Calculated properties

At the LDA level, LaYAl2O6 (P4/mmm, no. 123) (remark: doubtful: it includes the strain energy of another functional's geometry) shows a mixing energy relative to LaAlO3 and YAlO3 in the Pm-3m structure of 4.077 meV per atom.
At the HSE06 level, LaY3Al4O12 (Im-3m, no. 229) (remark: doubtful: it includes the strain energy of another functional's geometry) shows a mixing energy relative to LaAlO3 and YAlO3 in the Pm-3m structure of 3.766 meV per atom.